Computed values

| Crystal | Space group | Case | Functional | Remark | Result | measured |
|---|---|---|---|---|---|---|
| tetragonal ZnSnSb2 | I-42d, tetragonal | -0.75% isotropic strain within the (110) plane | HISS | - | computed bandgap 0.9 eV | unstrained ZnSnSb2 (chalcopyrite, I-42d): band gap 0.4 eV |
| Ca3PbSe4 | Pmmm | - | MS-PBEl | - | mean atomic volume 28 Å^3/atom | - |
| orthorhombic Ru4Al3Sn | Pmmm, orthorhombic | in the unit cell of Ru4Al3Ge | SCAN+rVV10 | - | electronic density of states near the Fermi level (within about 0.2 eV) 0.639 states/eV per atom | - |
| rhombohedral Ge5Sn3 | R3m, rhombohedral | - | rev-vdW-DF2 | doubtful: it includes the strain energy of another functional's geometry | formation energy per atom 0.0 eV/atom | - |